DFT results

| Compound | Symmetry | Case | Functional | Remark | ¹²¹Sb nuclear quadrupole coupling constant [MHz] | Spin density integrated over the atom's Voronoi cell [electrons] |
|---|---|---|---|---|---|---|
| Si | - | complex of substitutional Au and substitutional Sb (AuSi–SbSi), charge +1, spin 1/2, about Cs symmetry, nucleus: Sb with 3 Si at 2.53 to 2.54 Å and 1 Au at 2.61 Å, part of the defect, 4.08 Å from the atom with the most spin | r2SCAN on HSE06 geometries | the ground state is unsure | 267 | 0.011 |
| rutile SnO2 | P42/mnm | complex of Ga on the Sn site and Sb on the Sn site (GaSn–SbSn), charge +1, spin 1/2, about Cs symmetry, nucleus: Sb with 6 O at 1.97 to 2.01 Å, part of the defect, 4.88 Å from the atom with the most spin | DD-PBE0 on HSE06 geometries | - | 73.7 | 0.000 |